DFT results

With HSE06, we obtain for an adatom of Ag on free-standing monolayer h-BN (remark: the electrons may not be bound; such values missed their lab check) an acceptor ionization energy (0/-) of 4.88 eV and a position of the 0/-1 defect transition level relative to E_vac of -1.69 eV. Calculations on silver adatom on a free-standing trigonal-prismatic (2H) MoS2 monolayer with rev-vdW-DF2 (remark: such values missed their lab check) yield an ε(+/0) − Ev of 0.80 eV, a donor ionization energy (+/0) of 0.93 eV, a position of the +1/0 defect transition level relative to E_vac of -5.36 eV, an acceptor ionization energy (0/-) of 1.93 eV, an Ec − ε(0/-) of -0.20 eV and a position of the 0/-1 defect transition level relative to E_vac of -4.23 eV. Calculations on Li_{Hf} in polar orthorhombic hafnium oxide (Pca21) with DD-RSH-CAM yield an ε(+/0) − Ev of 1.62 eV, a donor ionization energy (+/0) of 5.48 eV, an acceptor ionization energy (0/-) of 1.89 eV, an Ec − ε(0/-) of 5.21 eV, an ε(-/3-) − Ev of 2.50 eV and an Ec − ε(-/3-) of 4.61 eV. With rev-vdW-DF2, we obtain for OH on Se's site in free-standing monolayer 2H-MoSe2 (remark: such values missed their lab check) an ε(+/0) − Ev of 0.98 eV, a donor ionization energy (+/0) of 0.51 eV and a position of the +1/0 defect transition level relative to E_vac of -4.55 eV.